crystal, case, functional, shortest adsorbate–surface Zr–Pd distance [Å]
ZrCl4 adsorbed on bare Pd(111), "coverage 0.95 per nm², intact", rev-vdW-DF2, 2.80